r²SCAN+rVV10 run on Co₂Fe₂ThSi₂P₁₀ (C2/m) finished: net magnetization = 0.00 μB/atom
r²SCAN run on Nb₄Ti₄Ba₆O₁₉ (Cm) finished: mass density = 6.19 g/cm^3, E_hull (compound itself excluded from the hull) = 32 meV per atom, energy of cohesion = 6.48 eV per atom, total density of states (TDOS) at EF = 0.07 per eV per atom
PBEsol run on La₃As₂Se (Immm) finished: bulk modulus = 74 GPa
r²SCAN run on Cu₃Ni₅W (Amm2), (001) surface finished: ΔE_ads of undissociated H₂O at the r²SCAN level = -0.35 eV
r²SCAN run on ScAuS₂ (R-3m), (01-12) surface finished: E_vac − E_VBM = 5.94 eV
HSE06 run on La₂Ca₉O₁₂ (P-3m1) finished: formation enthalpy = -3.00 eV per atom
r²SCAN+rVV10 run on SnZnRu₂ (Fm-3m), (331) surface finished: E_vac − EF = 4.62 eV
r²SCAN run on Ge2TeS3 (I-4), (211) surface (remark: perhaps lowered by a distortion) finished: surface energy σ = 0.39 J/m^2
RPBE against the same mixture relaxed again run on Ta₃CsSi₆N₁₂ (P-62m), compare: mixture finished: RPBE energy relative to the mixture of competing phases = 28 meV per atom
r²SCAN run on Sn₂Sr₆O (P2₁/c), (010) surface finished: E_vac − E_VBM = 1.99 eV
SCAN run on Pt₂Hg₂O₇ (Fd-3m) finished: cell volume per atom = 11.9 Å3/atom
the study of doping limits (r²SCAN+rVV10, against HSE06's band edges) run on Al₂Ga₃Zn₄CsTe₃Se₉ (P1) finished: p-type doping limit above the VBM = 1.06 eV, n-type Fermi-level pinning position below the conduction band edge = 1.19 eV, lower of the n-type and p-type doping limits = 1.06 eV
r²SCAN+rVV10 run on NaSn₂O₆H₃ (Cm) finished: formation enthalpy = -1.60 eV per atom
HSE06 with spin-orbit coupling run on SrLa2Pd3S4 (I-42d) finished: calculated Eg = 2.18 eV
r²SCAN run on SrRu2As2 (I4/mmm) finished: formation enthalpy = -0.77 eV per atom
r²SCAN+U run on Al₄NiBeO₈ (Cmc2₁), (011) surface finished: surface energy σ = 1.93 J/m^2